Calculated properties

## Be2NdLiH8 in P-3, no. 147
HSE06 results
remark: 4f levels left out
theoretical band gap Eg: 3.95 eV

## Na3CaIn3Cl8 in R-3m
HSE06 results
theoretical band gap Eg: 3.10 eV

## SrFe2C2 in I4/mmm
r²SCAN results
theoretical band gap Eg: 0.00 eV

## CdRb4Cl6 in R-3c, no. 167
HSE06 results
theoretical band gap Eg: 5.45 eV

## KAgBeCl4 in P21/m
HSE06 results
theoretical band gap Eg: 5.11 eV

## Bi3Mg6Sb in Cmc21, no. 36
HSE06 results
theoretical band gap Eg: 0.81 eV

## Cr2ScK3Se6 in C2/m, no. 12
HSE06 results
theoretical band gap Eg: 1.76 eV

## WMgCa2O6 in P21/c, no. 14
HSE06 results
theoretical band gap Eg: 4.87 eV

## HgBiRbF6 in P312, no. 149
HSE06 results
theoretical band gap Eg: 4.94 eV

## SnGaON in Pca21, no. 29
HSE06 results
theoretical band gap Eg: 2.70 eV

## ScHo2K3Te6 in C2/m, no. 12
r²SCAN+rVV10 results
remark: 4f levels left out
theoretical band gap Eg: 1.37 eV

## Tl2ZnVF6 in Fm-3m
HSE06 results
theoretical band gap Eg: 2.47 eV